DFT results

Ga4Ir3RuY2 in P-4m2, neutral Ir-on-Ga antisite (site 1 of 3), 30-atom supercell, referenced to the pure elements by r2SCAN+SOC (remark: doubtful: it includes the strain energy of another functional's geometry) => E_f 1.57 eV
Sc3Se in Cmcm by GGA-PBEsol => θD^el 388.3 K
hexagonal magnesium boronitride, substitutional Cr on the B site, substituted fraction x = 1/8 by PET-OMat-S (machine-learned potential) => energy of substitution 4.28 eV
RhLaGeO in P4/nmm, (100) surface plane, 8.2 Å thin film by r²SCAN => mean NN distance 2.345 Å, film thickness (nucleus to nucleus) 6.337 Å, minimum interatomic distance 2.288 Å